DFT results

Crystal & Symmetry & System & Theory & Atomic volume [Å3/atom] \\
\hline
Zr₃PdPt₂Zn₃In₃ & No. 44 & 10 GPa & PBEsol & 16 \\
TiTaAgAl₅ & No. 123 & - & r2SCAN & 16 \\
SnHg₂ZnTe₄ & No. 160 & - & LDA & 34 \\
BaSr5Mg2Ag4 & I4/mmm & - & HSE06 & 34 \\